{"formula": "gaseous Si(NEtMe)(OMe)2", "case": "name: (ethylmethylamido)dimethoxosilicon", "xc": "binary-encounter-Bethe (BEB) theory on G0W0 levels//ωB97X-D3(BJ)", "remark": "this method missed its lab check", "total electron ionization (EI) cross-section maximum [Å²]": 24.2}
{"formula": "gaseous PMe2(NHMe)", "case": "name: dimethyl(methylamino)phosphine", "xc": "binary-encounter-Bethe (BEB) theory on G0W0 levels//ωB97X-D3(BJ)", "remark": "this method missed its lab check", "total electron ionization (EI) cross-section maximum [Å²]": 16.2}
{"formula": "gaseous TiEtCl3", "case": "name: trichloro(ethyl)titanium", "xc": "binary-encounter-Bethe (BEB) theory on G0W0 levels//ωB97X-D3(BJ)", "remark": "not checked against measurements", "total electron ionization (EI) cross-section maximum [Å²]": 19.6, "position of the maximum in the electron ionisation cross-section [eV]": 71}
{"formula": "gaseous SeMe(SiH3)", "case": "name: methyl(silyl)selenium", "xc": "binary-encounter-Bethe (BEB) theory on G0W0 levels//ωB97X-D3(BJ)", "remark": "this method missed its lab check", "total electron ionization (EI) cross-section maximum [Å²]": 12.5}